Calculated properties

amorphous InGaZnO4 of low density (5.24 g/cm³), O atom (bonded to 3 Ga; 3.76 Å from the defect) at an O vacancy holding one H (charge +1; as H on metal; the missing O was bonded to 1 Ga and 2 Zn; nearest metals Ga at 1.6 Å, Zn at 2.0 Å, Zn at 2.1 Å, Zn at 3.4 Å and Ga at 3.6 Å) by HSE06 on r²SCAN geometries (remark: such values missed their lab check; a learned potential made the glass) → C_Q (e²qQ/h) of ¹⁷O 4.41 MHz